{"formula": "tetragonal CdZn2SeTe2(100) surface", "sg": "I-4m2, No. 119", "case": "slab thickness = 10.7 Å", "xc": "DFT-HSE06", "CBM depth below vacuum [eV]": 3.61}
{"formula": "tetragonal PtCu2Al(100) surface", "sg": "I-4m2, No. 119", "case": "slab thickness = 7.5 Å", "xc": "DFT-HSE06", "remark": "doubtful: it includes the strain energy of another functional's geometry", "specific surface energy [J/m2]": 1.62}
{"formula": "Ca2IrSi", "sg": "R3m", "xc": "DFT-r2SCAN", "density of states within about 0.4 eV of the Fermi energy [states/eV per atom]": 0.687}
{"formula": "tetragonal KMnCl3", "sg": "I4/mcm, No. 140", "case": "O substitutional on Cl (2-fold site), 1/24 substitution", "xc": "DFT-r2SCAN", "remark": "doubtful", "calculated largest spacing between adjacent energy levels near the Fermi level [eV]": 1.512}
{"formula": "Ag2CdP2S6", "case": "neutral P antisite on the S site in a sheet, cell size N_atoms = 33", "xc": "DFT-HSE06", "thickness excluding van der Waals radii [Å]": 3.779, "largest displacement of a host atom [Å]": 0.222}
{"formula": "tetragonal NiCu2Al(100) surface", "sg": "I4/mmm, No. 139", "case": "slab thickness = 3.5 Å", "xc": "AM05", "density of states within about 0.2 eV of the Fermi energy [states/eV per atom]": 0.667}
{"formula": "RhNi2Si3", "sg": "P4/mmm", "xc": "DFT-r2SCAN", "reflectivity at 589 nm [%]": 56.42, "RI at 589 nm": 2.241, "Im(ñ) at 589 nm": 3.172, "RI at 193 nm": 3.482, "Im(ñ) at 193 nm": 2.252}
{"formula": "FePd9Ag2", "sg": "P4/mmm", "case": "In substituting for Ag, 1 in 4", "xc": "r2SCAN+rVV10", "remark": "doubtful: it includes the strain energy of another functional's geometry", "ΔE_sub [eV]": -1.73}
{"formula": "MgZr2", "sg": "C2/m", "xc": "HISS", "density of states within about 0.4 eV of the Fermi energy [states/eV per atom]": 0.434}
{"formula": "Li2BaSrSb2", "sg": "P-3m1", "xc": "DFT-PBEsol", "calculated direct gap Eg,dir [eV]": 0.842}
{"formula": "tetragonal Mn4CuAl5", "sg": "P4/mmm, No. 123", "xc": "DFT-HSE06", "density of states within about 0.2 eV of the Fermi energy [states/eV per atom]": 0.311, "spin polarization around the Fermi energy [%]": -28.46, "maximum site-projected spin moment [μB]": 3.470}
{"formula": "D019 WCo3", "sg": "P6_3/mmc, No. 194", "case": "Y substitutional on W, 1/6 substitution", "xc": "DFT-PBEsol", "remark": "doubtful", "total magnetic moment per cell [μB]": 0.001, "spin polarization around the Fermi energy [%]": -1.49}
{"formula": "tetragonal La2Pd4P3(100) surface", "sg": "I-4m2, No. 119", "case": "slab thickness = 6.2 Å", "xc": "DFT-PBEsol", "specific surface energy [J/m2]": 1.48}
{"formula": "tetragonal RaFAt(101) surface", "sg": "P4/nmm, No. 129", "case": "slab thickness = 8.3 Å", "xc": "PET-MAD-S 1.6 (machine-learned potential)", "specific surface energy [J/m2]": 0.40}
{"formula": "chalcopyrite CuInSe2", "sg": "I-42d, No. 122", "case": "Br substitutional on Se, 1/16 substitution", "xc": "SG4", "remark": "doubtful: it includes the strain energy of another functional's geometry", "ΔE_sub [eV]": 0.85}
{"formula": "half-Heusler ScNiBi", "sg": "F-43m", "case": "Te substituting for Bi, 1 in 8", "xc": "r2SCAN+SOC", "calculated largest spacing between adjacent energy levels near the Fermi level [eV]": 0.243, "calculated E_gap (HOMO-LUMO) [eV]": 0.000}
{"formula": "Cd3SnSe4", "sg": "I-42m", "case": "Tl substituting for Sn, 1 in 4", "xc": "DFT-r2SCAN", "calculated largest spacing between adjacent energy levels near the Fermi level [eV]": 0.960, "calculated E_gap (HOMO-LUMO) [eV]": 0.000}
{"formula": "tetragonal BaIn4Ge2(001) surface", "sg": "P4_2/mnm, No. 136", "case": "slab thickness = 4.5 Å", "xc": "DFT-HSE06", "IP [eV]": 3.73}
{"formula": "Mn2SCl2", "sg": "C2/m", "case": "Cr substituting for Mn, 1 in 12", "xc": "DFT-HSE06", "calculated E_gap (HOMO-LUMO) [eV]": 2.778, "total magnetic moment per cell [μB]": 1, "maximum site-projected spin moment [μB]": 4.547}
{"formula": "ScHfN2", "sg": "P4/mmm", "xc": "DFT-r2SCAN", "lattice constant a [Å]": 3.189, "cell length c [Å]": 4.490}
{"formula": "tetragonal Ni4InSn6", "sg": "I-42m, No. 121", "xc": "optB86b-vdW", "density of states within about 0.4 eV of the Fermi energy [states/eV per atom]": 0.522}
{"formula": "cubic ScNi2Al(110) surface", "sg": "Fm-3m, No. 225", "case": "slab thickness = 8.5 Å", "xc": "mBEEF", "density of states within about 0.2 eV of the Fermi energy [states/eV per atom]": 0.622}
{"formula": "full-Heusler VCo2Ga", "xc": "optB86b-vdW", "density of states within about 0.4 eV of the Fermi energy [states/eV per atom]": 0.728, "spin polarization around the Fermi energy [%]": 43.28, "maximum site-projected spin moment [μB]": 0.905}
{"formula": "orthorhombic YIrSi(010) surface", "sg": "Pnma, No. 62", "case": "slab thickness = 8.4 Å", "xc": "DFT (LDA)", "calculated Eg [eV]": 0.00, "expt.": "bulk YIrSi (Pnma): band gap 0 eV (a metal, no gap)"}